With r2SCAN, we obtain for CaMg3CuSe5 in Imm2 (remark: doubtful: the cell and its end members may not have kept one structure) a formation energy referenced to the Immm phases of Mg4CuSe5 and Ca4CuSe5 of 19.67 meV/atom.